We ran HSE on Sn on Bi's site in Bi4V2O11 (P-1) (site 2i at 0.26 0.09 0.35) and found that its (+/0) defect level above the top of the valence band is 2.44 eV and its (+/0) defect level below the bottom of the conduction band is 0.86 eV.